Computed values

## cubic SrTiO$_{3}$ (space group Pm-3m, No. 221)
DFT (r2SCAN) results
E$_{f}$: -3.47 eV/atom
experiment: formation enthalpy -398.9 kcal/mol

## Au11 Sn1 Sr1 (space group C2/m, No. 12)
DFT (r2SCAN) results
volume: 19.9 Å³ per atom

## B16 Ta1 W15 (space group C2, No. 5)
DFT (r2SCAN) results
incompressibility: 356 GPa

## Pd13 Sn2 (space group P-1, No. 2)
DFT (r2SCAN) results
E$_{f}$: -0.29 eV/atom

## As1 C1 V3 (space group Cmcm, No. 63), (010) surface
DFT-PBEsol results
E$_{surf}$: 1.88 J m-2

## LuVO$_{3}$ perovskite
r²SCAN+U results
calculated energy gap E$_{g}$ of the lithium-filled host: 1.91 eV

## B6 Cr2 Li1 (space group P6/mmm, No. 191)
DFT (r2SCAN) results
magnetic moment: 0.00 μB per atom

## Ba2 Hg1 O3 (space group R-3m, No. 166)
the study of doping limits (r²SCAN, against HSE06's band edges) results
p-type dopability limit above the valence band edge: 0.47 eV

## Ru3 Ta1 (space group Pm-3m, No. 221)
DFT (r2SCAN) results
E$_{f}$: -0.20 eV/atom

## NaPd3B (space group P6/mmm), (0001) surface
DFT (r2SCAN) results
remark: on (0001), with the saddle 0.71 eV below the gas
dissociative adsorption barrier of gas-phase H$_{2}$S (r2SCAN): 0.00 eV

## BiAsTeSe2 (space group R3m), neutral As vacancy
r²SCAN+rVV10 results
net moment change per monovacancy (ΔM$_{vac}$): 0.00 Bohr magnetons

## Mg1 O6 Sr2 Te1 (space group C2/m, No. 12)
HSE06+D3 results
magnetic moment: 0.00 μB per atom

## Mg3BeCr8F48 (space group P-1)
r²SCAN+U+rVV10 results
remark: the magnetic order is undecided
largest local moment: 0.85 Bohr magnetons
magnetization: 0.14 T
E(lowest non-FM order) − E(FM): 0.0 meV per magnetic atom

## Ba3 Rh1 Zn3 (space group Cmcm, No. 63)
DFT (r2SCAN) results
shear modulus: 10 GPa
Young's modulus: 27 GPa

## CuCd2GaS4 (space group I-42m), (110) surface
DFT (r2SCAN) results
E$_{surf}$: 0.49 J m-2

## B1 Li1 S2 (space group I-42d, No. 122)
r²SCAN+rVV10 results
magnetic moment: 0.00 μB per atom

## ZrNI (space group R-3m)
optB86b-vdW results
crystallographic density D$_{x}$: 6.12 g/cm³
ΔE vs. competing phases: -116 meV atom⁻¹
experiment: ZrNI (FeOCl type, Pmmn): density 5.31 g/cm³ (X-ray density, X-ray powder diffraction)

## calcite-type ZnCO$_{3}$
HSEsol results
magnetic moment: 0.00 μB per atom

## B1 Ge3 V5 (space group P6$_{3}$/mcm, No. 193)
DFT (r2SCAN) results
incompressibility: 134 GPa

## Ir1 Ta4 (space group I4/m, No. 87)
DFT (r2SCAN) results
crystallographic density D$_{x}$: 17.79 g/cm³
ΔE vs. competing phases: 94 meV atom⁻¹
E$_{coh}$: 8.13 eV/atom
DOS at E$_{F}$: 0.55 per eV per atom

## Al1 Au4 Cu3 (space group I4/mmm, No. 139), (101) surface
DFT (r2SCAN) results
work function: 4.80 eV

## Mg1 N4 Ta2 (space group Cmcm, No. 63), Cu in an interstitial position (Cu$_{i}$)
DFT (r2SCAN) results
effective volume of one added copper atom: 10.7 Å^3
net cell magnetic moment change ΔM for one added Cu atom: 0.00 Bohr magnetons

## SnTe5 (space group P2/m)
DFT (r2SCAN) results
magnetic moment: 0.00 μB per atom

## Ba1 S4 Sn3 (space group P2$_{1}$/m, No. 11), (001) surface
r²SCAN+rVV10 results
ionisation energy I at the semilocal level: 4.56 eV
semilocal electron affinity χ = E$_{vac}$ − E$_{C}$: 3.72 eV

## Na6ZnO4 (space group P63mc)
DFT (r2SCAN) results
E$_{f}$: -1.46 eV/atom

## Ag2 Be1 Ge1 Se4 (space group I-4, No. 82)
hybrid DFT (HSE06) results
calculated smallest direct band-gap energy E$_{g}$,dir: 1.69 eV

## Li1 Mg1 Sn2 Sr2 (space group P2$_{1}$/c, No. 14)
DFT (r2SCAN) results
magnetic moment: 0.00 μB per atom

## Rh1 Ta1 (space group P4/mmm, No. 123)
DFT (r2SCAN) results
volume: 15.6 Å³ per atom

## Au1 Ga2 Tm1 (space group Cmcm, No. 63), (010) surface
DFT (r2SCAN) results
work function: 4.47 eV

## Mn$_{3}$SnN antiperovskite, double counting: fixed, kelvin: 600
r²SCAN+DMFT at 600 K with a fixed double counting results
magnetic-ion PDOS normalized to the total DOS at the poorer DMFT gap edge (0 when the gap is absent or determined by a wide band): 0.00 %

## Al1 O6 Y3 (space group Cmc2$_{1}$, No. 36), (110) surface
DFT (r2SCAN) results
semilocal electron affinity χ = E$_{vac}$ − E$_{C}$: 0.36 eV
ionisation energy I at the semilocal level: 5.47 eV

## As1 In1 S4 (space group I-4, No. 82)
an optimally tuned hybrid (PBE-based) results
tuned SR EXX fraction: 27.0 %
second central moment of the Wannier function used in the tuning procedure: 2.03 Å²